| Crystal | Space group | Case | Theory | Surface formation energy [J/m²] |
|---|---|---|---|---|
| Fe8In2Si | C2/m | (100) surface | DFT-r2SCAN | 1.52 |
| Ca3Sn2O7 | Cmc21 | (110) surface | DFT-r2SCAN | 1.27 |